First-principles data

With r2SCAN, we obtain for amorphous Ti35Si22N43 (remark: not checked against measurements; a learned potential made the glass) a mean number of N neighbors of a Si atom (within 2.2 Å) of 2.0.